Calculated properties

Compound  Case  Functional  Remark  Reaction energy (each species adsorbed separately) [eV]
the reaction acac* → CH3C(CH)O* + CH3CO* on Co/Si-terminated CoSi2(110)  acac: acetylacetonate  optB88-vdW//rev-vdW-DF2  not checked against measurements  -0.02